monoclinic Pt5Y (Cm, #8) by PBEsol => energy of formation -0.60 eV/atom
monoclinic S2Se4Sn2Ta (Cm, #8) by r2SCAN+D3(BJ) => bulk modulus 33 GPa